Simulation summary

## low-density amorphous structure of InGaZnO4 at 5.53 grams per cubic centimetre, O atom (of those within 4 Å) whose 1s level changes most at interstitial H (charge -1)
HSE06 ΔSCF on r²SCAN geometries results
remark: not checked against measurements; a learned potential made the glass; without the cell's charged background, about 0.2 eV higher per unit of positive charge; some sites include a lasting rearrangement of the glass; most sites probably have a lower form
average O 1s binding energy shift of 32 sites with respect to the O average in the defect-free film: -0.44 eV
O 1s BE shift vs. the defect-free film's O mean (lowest of 32 sites): -1.09 eV
ΔBE(O 1s) relative to the O mean in the defect-free film (max of 32 sites): 0.16 eV

## alpha-Al2O3, calcium dopant on an aluminum site paired with a magnesium dopant on an aluminum site, charge -1, spin 1/2, about C1 symmetry, nucleus: Al with 6 O at 1.82 to 1.98 Å, 1.92 Å from the atom with the most spin
DFT-HSE06 results
²⁷Al nuclear quadrupole coupling constant (NQCC): 3.84 MHz
nuclear quadrupole coupling asymmetry η: 0.23
net spin within the atom's Voronoi cell: -0.008 electrons
s contribution to the site's PAW-sphere spin magnetisation: -0.002 electrons
integrated p spin density inside the atomic PAW sphere: -0.004 electrons
atomic d spin population ρd (PAW sphere): -0.002 electrons